Calculated properties

## ordered In<sub>0.5</sub>Ga<sub>0.5</sub>S, 2D form, in-plane strain: +2%, biaxial
DFT-PBE results
softest optical mode frequency at q = 0 (negative if unstable): 53.89 cm-1